Simulation summary

SrLi2Pd in Cmcm, #63, fixed SrMg2Pd cell by r2SCAN meta-GGA -> nearest-neighbor distance averaged over all atoms 2.861 Å, average distance from the Li site to its 6 nearest neighbors 2.841 Å